Compound & System & Functional & Remark & Log10 of an upper bound on the rate constant in s⁻¹ (300 °C, in 100 Pa of N2) \\
\hline
gas-phase reaction cyclo[CH(SiI3)CHCHCHCH] → cyclo[CH(SiI2)CHCHCHCH] + I & - & a collision-limit estimate on ωB97M-V//PBE0-D3(BJ) with Lindemann falloff & not checked against measurements & -8.7 \\
gas-phase reaction CH2C(OH)CHCO → CH2C(O)CHCO + H & - & a collision-limit estimate on CCSD(T)//PBE0-D3(BJ) with Lindemann falloff & not checked against measurements & -14.3 \\
gas-phase reaction Rh(cod)Cp → RhCp + cod & cod: 1,5-cyclooctadiene & a collision-limit estimate on ωB97M(2)//PBE0-D3(BJ) with Lindemann falloff & not checked against measurements; the products need a change of spin & -16.0 \\
gas-phase reaction Mo(C6H6)(CO)3 → Mo(C6H6)(CO)2 + CO & - & a collision-limit estimate on r2SCAN-D4//PBE0-D3(BJ) with Lindemann falloff & not checked against measurements & -3.7 \\
the gas-phase reaction Al(iPr-amd)I2 → Al(CH3)I2 + CH3CH(CH3)NC(CH3)NCHCH3 & iPr-amd: N,N'-diisopropylacetamidinate & transition-state theory on CCSD(T)//PBE0-D3(BJ) with Lindemann falloff & the same calculation in ωB97M-V missed its lab check on main-group rates; the saddle lies below the separated products; a bond opens before this saddle, over an unknown barrier & -12.0 \\
gas-phase reaction CHICO → CHCO + I & - & a collision-limit estimate on CCSD(T)//PBE0-D3(BJ) with Lindemann falloff & not checked against measurements & -7.7 \\
gas-phase reaction MoO2Cl → MoOCl + O & - & a collision-limit estimate on PBE0-D3(BJ) with Lindemann falloff & not checked against measurements & -39.2 \\
gas-phase reaction Zn(C2H5)I → ZnI + C2H5 & - & a collision-limit estimate on ωB97M-V//PBE0-D3(BJ) with Lindemann falloff & not checked against measurements & -7.2 \\
gas-phase reaction Ru(CH2CHCHCH2)(PhEt) → Ru(PhEt) + CH2CHCHCH2 & PhEt: ethylbenzene & a collision-limit estimate on r2SCAN-D4//PBE0-D3(BJ) with Lindemann falloff & not checked against measurements; the products need a change of spin & -12.1 \\
the gas-phase reaction SiHCl3 → SiHCl2 + Cl & - & a collision-limit estimate on r2SCAN-D4//PBE0-D3(BJ) with Lindemann falloff & not checked against measurements & -24.9 \\
gas-phase reaction CH3Cl → CH3 + Cl & - & a collision-limit estimate on PBE0-D3(BJ) with Lindemann falloff & not checked against measurements & -18.8 \\
the gas-phase reaction MoO2F2 → MoO2F + F & - & a collision-limit estimate on CCSD(T)//PBE0-D3(BJ) with Lindemann falloff & not checked against measurements & -32.1 \\
the gas-phase reaction Al(hfac)Cl2 → Al(hfac)Cl + Cl & hfac: hexafluoroacetylacetonate & a collision-limit estimate on CCSD(T)//PBE0-D3(BJ) with Lindemann falloff & not checked against measurements & -22.2 \\
gas-phase reaction MoBr3 → MoBr2 + Br & - & a collision-limit estimate on CCSD(T)//PBE0-D3(BJ) with Lindemann falloff & not checked against measurements & -15.7 \\
the gas-phase reaction Al(C2H5)2Cp → Al(C2H5)(CH2)Cp + CH3 & - & a collision-limit estimate on ωB97M(2)//PBE0-D3(BJ) with Lindemann falloff & not checked against measurements & -12.8 \\
gas-phase reaction NHCHCHNH → NHCHCNH + H & - & a collision-limit estimate on ωB97M-V//PBE0-D3(BJ) with Lindemann falloff & not checked against measurements & -18.5 \\
gas-phase reaction PtCl2(CO)2 → PtCl2(CO) + CO & - & a collision-limit estimate on CCSD(T)//PBE0-D3(BJ) with Lindemann falloff & not checked against measurements & 0.5 \\
the gas-phase reaction CH3C(CH2)NC(CH3)NC(CH3)CH3 → CH3C(CH2)NCCH3 + CH3C(CH3)N & - & a collision-limit estimate on r2SCAN-D4//PBE0-D3(BJ) with Lindemann falloff & not checked against measurements & -7.9 \\
gas-phase reaction Al(N(CH3)2)F2 → Al(CH3N)F2 + CH3 & - & a collision-limit estimate on ωB97M(2)//PBE0-D3(BJ) with Lindemann falloff & not checked against measurements & -15.0 \\
gas-phase reaction cyclo[CH2CH2CH2CH2CHCH] → cyclo[CH2CH2CH2CHCHCH] + H & - & a collision-limit estimate on r2SCAN-D4//PBE0-D3(BJ) with Lindemann falloff & not checked against measurements & -12.3 \\
the gas-phase reaction PhMe → cyclo[CCHCHCHCHCH] + CH3 & - & a collision-limit estimate on CCSD(T)//PBE0-D3(BJ) with Lindemann falloff & not checked against measurements & -20.7 \\
gas-phase reaction CH3C(CH3)2CH3 → CH3C(CH3)CH3 + CH3 & - & a collision-limit estimate on ωB97M(2)//PBE0-D3(BJ) with Lindemann falloff & not checked against measurements & -13.3 \\
gas-phase reaction Ru(Me-amd)2(CO)2 → Ru(Me-amd)2(CO) + CO & Me-amd: N,N'-dimethylacetamidinate & a collision-limit estimate on CCSD(T)//PBE0-D3(BJ) with Lindemann falloff & not checked against measurements & 3.3 \\
gas-phase reaction RhH(CO)4 → Rh(CO)4 + H & - & a collision-limit estimate on ωB97M-V//PBE0-D3(BJ) with Lindemann falloff & not checked against measurements & -9.6 \\
gas-phase reaction NbCl5 → NbCl4 + Cl & - & a collision-limit estimate on r2SCAN-D4//PBE0-D3(BJ) with Lindemann falloff & not checked against measurements & -10.3 \\
gas-phase reaction AlCl → Al + Cl & - & a collision-limit estimate on PBE0-D3(BJ) with Lindemann falloff & not checked against measurements & -38.1 \\
the gas-phase reaction Rh(cod)Cp → Rh(cod) + Cp & cod: 1,5-cyclooctadiene & a collision-limit estimate on PBE0-D3(BJ) with Lindemann falloff & not checked against measurements & -14.2 \\
gas-phase reaction Al(CH3CH(CH3)O)I2 → AlI2 + CH3CH(CH3)O & - & a collision-limit estimate on CCSD(T)//PBE0-D3(BJ) with Lindemann falloff & not checked against measurements & -23.7 \\
gas-phase reaction AlH2I → AlHI + H & - & a collision-limit estimate on ωB97M(2)//PBE0-D3(BJ) with Lindemann falloff & not checked against measurements & -19.2 \\
the gas-phase reaction cyclo[C(CH2CH3)CH2CH2CHCHCH] → cyclo[C(CH2CH3)CH2CHCHCHCH] + H & - & a collision-limit estimate on r2SCAN-D4//PBE0-D3(BJ) with Lindemann falloff & not checked against measurements & -9.4 \\
the gas-phase reaction Al(Me-amd)I2 → Al(Me-amd)I + I & Me-amd: N,N'-dimethylacetamidinate & a collision-limit estimate on PBE0-D3(BJ) with Lindemann falloff & not checked against measurements & -15.1 \\
the gas-phase reaction Al(N(CH3)2)2(MeCp) → Al(N(CH3)2)2 + MeCp & - & a collision-limit estimate on r2SCAN-D4//PBE0-D3(BJ) with Lindemann falloff & not checked against measurements & -5.8 \\